Calculated properties

Crystal & Space group & System & Functional & Remark & Vacuum work function [eV] & expt. \\
\hline
Sr2TcO4 (001) & I4/mmm, tetragonal & 19.2 Å slab & PBEsol & - & 2.1 & - \\
ErTiGe & - & (001)-oriented film, ≈8 Å thick, Er → La substitution at the outermost Er sites & PBEsol+U+SOC & - & 2.4 & - \\
LaY3In2 (110) & Pmc21, orthorhombic & 9.3 Å slab & PBEsol & - & 3.5 & - \\
HfTaS3Se & - & 2D sheet & r²SCAN & doubtful & 5.2 & - \\
HfZr2 (10-10) & P6/mmm, hexagonal & 4.3 Å slab & HISS & - & 3.3 & - \\
Nb2CrFe3 (10-10) & P63/mmc, hexagonal & 12.5 Å slab & r²SCAN & doubtful & 4.2 & - \\
ScAu2Zn2Ga & P-3m1 & (10-10) surface, 11.6 Å film & HISS & - & 4.5 & - \\
4H-metallic silver (11-20) & P63/mmc, hexagonal & 8.6 Å slab & LDA & doubtful & 4.6 & Ag (phase not stated): work function 4.26 eV (polycrystal, not well substantiated, photoelectric) \\
V2RhC (11-20) & P63/mmc, hexagonal & 4.2 Å slab & PBEsol & - & 4.3 & - \\
PdAu3In3Sn3 (11-20) & P3m1, trigonal & 8.9 Å slab & PBEsol & - & 4.4 & - \\
La2RuPd & Fm-3m & (110) surface, 7.5 Å film & mBEEF & - & 3.2 & - \\
Nb2Co3Zn2 & R-3m & (0001) surface, 6.3 Å film & PBEsol & - & 4.6 & - \\
YTi2S4I (101) & P4/mmm, tetragonal & 12.4 Å slab & PBEsol & - & 4.8 & - \\
Pt2ZnSi2 (110) & C2/m, monoclinic & 4.1 Å slab & HSE06 & - & 4.7 & - \\
Y4RuCu3 & P4/mmm & (110) surface, 7.2 Å film & PBEsol & - & 3.4 & - \\
Zr2In (001) & C2/m, monoclinic & 20.7 Å slab & PBEsol & - & 3.8 & - \\
Pd8Si2S & C2/m & (110) surface, 7.6 Å film & PBEsol & doubtful: the cells may differ in a second way, such as a distortion that only some of them made, so their differences needn't come from the stated change & 4.9 & - \\
YFeGe (100) & I4/mmm, tetragonal & 8.0 Å slab & HSE06 & doubtful & 3.7 & - \\
W2MoGe3Si3 (110) & I4mm, tetragonal & 9.2 Å slab & r²SCAN & - & 4.4 & - \\
CoPtCuAl5 & - & (110) film, about 8 Å thick, with In for the outermost Al & HSE06 & - & 4.3 & - \\
Bi3SbTe2 & C2/c & (010) surface, 20.9 Å film & r²SCAN & - & 3.9 & - \\
Pd2In (010) & Pnma, orthorhombic & 10.4 Å slab & r²SCAN & - & 4.5 & - \\
FePd2Cu (100) & I4/mmm, tetragonal & 5.8 Å slab & r²SCAN & - & 4.6 & - \\
erbium monosulfide (001) & Fm-3m, cubic & 10.9 Å slab & PBEsol & not the ground state & 2.5 & - \\